DFT results

r²SCAN predicts that Y2Ge2O7 (space group P43212, #96) has a shear modulus (Hill average) of 60.99 GPa, a Young's modulus (Hill average) of 160.8 GPa, an elastic constant C11 of 263.9 GPa, an elastic constant C12 of 92.55 GPa, an elastic constant C13 of 83.73 GPa and an elastic constant C33 of 279.1 GPa. rigid-ion Morse (force field) predicts that Ti3SiO8 (space group Immm, #71) has a shear modulus (Hill average) of 130.6 GPa, a Young's modulus (Hill average) of 331.9 GPa, a Poisson's ratio (Hill average) of 0.270, a longitudinal speed of sound in a polycrystal of 9.971 km/s, a transverse speed of sound in a polycrystal of 5.594 km/s and an elastic Debye temperature of 862.2 K. SevenNet-l3i5 (machine-learned potential) predicts that Mn3FeAl2B4 (space group Cm) has a shear modulus (Hill average) of 108.4 GPa, a Young's modulus (Hill average) of 280.2 GPa, a highest zone-centre vibration of the computed cell of 799.0 cm⁻¹, an energy of mixing from Mn2AlB2 and Fe2AlB2 in the Cmmm structure of 0.232 meV/atom, a Poisson's ratio (Hill average) of 0.293 and a longitudinal speed of sound in a polycrystal of 7.974 km/s. MACE-MPA-0 (machine-learned potential) predicts that Re8CrFeSi6 (space group I-42m, #121) has a shear modulus (Hill average) of 107.8 GPa, a Young's modulus (Hill average) of 290.8 GPa, a highest zone-centre vibration of the computed cell of 435.2 cm⁻¹, an energy of mixing from Re4CrSi3 and Re4FeSi3 in the I4/mcm structure of 0.183 meV/atom, a Poisson's ratio (Hill average) of 0.349 and a longitudinal speed of sound in a polycrystal of 5.759 km/s. PET-MAD-S 1.6 (machine-learned potential) predicts that Ba2SrS3 (space group P-3m1) has a shear modulus (Hill average) of 29.32 GPa, a Young's modulus (Hill average) of 72.95 GPa, an elastic constant C11 of 83.59 GPa, an elastic constant C12 of 25.82 GPa, an elastic constant C13 of 32.42 GPa and an elastic constant C33 of 78.91 GPa. MACE-MPA-0 (machine-learned potential) gives CrCo7Rh (space group Imm2, #44) a shear modulus (Hill average) of 110.3 GPa, a Young's modulus (Hill average) of 279.8 GPa, a highest zone-centre vibration of the computed cell of 228.5 cm⁻¹, an energy of mixing from CrRh8 and CrCo8 in the I4/mmm structure of 22.95 meV/atom, a Poisson's ratio (Hill average) of 0.268 and a longitudinal speed of sound in a polycrystal of 6.141 km/s. SevenNet-l3i5 (machine-learned potential) predicts that Ir4Al (space group I4/m) has a shear modulus (Hill average) of 103.1 GPa, a Young's modulus (Hill average) of 279.5 GPa, an elastic constant C11 of 417.2 GPa, an elastic constant C12 of 267.7 GPa, an elastic constant C13 of 281.9 GPa and an elastic constant C33 of 401.3 GPa. MACE-MPA-0+D3(BJ) (machine-learned potential) predicts that InSe (space group Cm, #8) has a shear modulus (Hill average) of 14.41 GPa, a Young's modulus (Hill average) of 36.63 GPa, an elastic constant C11 of 66.15 GPa, an elastic constant C12 of 25.35 GPa, an elastic constant C13 of 9.43 GPa and an elastic constant C33 of 35.92 GPa. PBEsol gives BaGa4O7 (space group Pmn21, #31) a shear modulus (Hill average) of 23.81 GPa, a Young's modulus (Hill average) of 57.76 GPa and a Poisson's ratio (Hill average) of 0.213. SevenNet-l3i5 (machine-learned potential) predicts that La2ScZn (space group P4mm, #99) has a shear modulus (Hill average) of 13.05 GPa, a Young's modulus (Hill average) of 35.07 GPa, an elastic constant C11 of 52.59 GPa, an elastic constant C12 of 25.26 GPa, an elastic constant C13 of 30.41 GPa and an elastic constant C33 of 61.88 GPa. PET-OMAD-S (machine-learned potential) gives Ca2ScPd3 (space group P4/mmm) a shear modulus (Hill average) of 26.37 GPa, a Young's modulus (Hill average) of 70.21 GPa, an elastic constant C11 of 94.28 GPa, an elastic constant C12 of 61.92 GPa, an elastic constant C13 of 51.61 GPa and an elastic constant C33 of 105.7 GPa. PBEsol gives Cs4MgAsP (space group R3m, #160) a shear modulus (Hill average) of 5.26 GPa, a Young's modulus (Hill average) of 13.83 GPa, a highest zone-centre vibration of the computed cell of 438.8 cm⁻¹, an energy of mixing from Cs4MgAs2 and Cs4MgP2 in the R-3m structure of 0.688 meV/atom, a Poisson's ratio (Hill average) of 0.316 and a longitudinal speed of sound in a polycrystal of 2.377 km/s. PET-MAD-S 1.6 (machine-learned potential) gives Cs2TlSb (space group Imm2, #44) a shear modulus (Hill average) of 8.42 GPa, a Young's modulus (Hill average) of 20.82 GPa, a Poisson's ratio (Hill average) of 0.236, a longitudinal speed of sound in a polycrystal of 2.103 km/s, a transverse speed of sound in a polycrystal of 1.236 km/s and an elastic Debye temperature of 115.0 K. PET-OMat-S (machine-learned potential) gives Au2AgAl (space group P4/mmm) a shear modulus (Hill average) of 22.18 GPa, a Young's modulus (Hill average) of 62.36 GPa, an elastic constant C11 of 125.3 GPa, an elastic constant C12 of 105.3 GPa, an elastic constant C13 of 103.8 GPa and an elastic constant C33 of 118.8 GPa. r²SCAN gives Zr2Pt2GeSi (space group R3m) a shear modulus (Hill average) of 68.23 GPa, a Young's modulus (Hill average) of 179.4 GPa, an elastic constant C11 of 259.3 GPa, an elastic constant C12 of 117.1 GPa, an elastic constant C13 of 107.7 GPa and an elastic constant C33 of 269.4 GPa. MACE-MPA-0 (machine-learned potential) predicts that Sc4Tl3InSe8 (space group R-3m) has a shear modulus (Hill average) of 24.39 GPa, a Young's modulus (Hill average) of 60.32 GPa, an elastic constant C11 of 72.87 GPa, an elastic constant C12 of 16.43 GPa, an elastic constant C13 of 23.31 GPa and an elastic constant C33 of 71.98 GPa.